{"compound": "ZnPtH6", "space_group": "R-3", "method": "HSE", "bulk modulus K [GPa]": 29}
{"compound": "LaPdZnGe2", "space_group": "I-4m2", "method": "HSE", "bulk modulus K [GPa]": 99}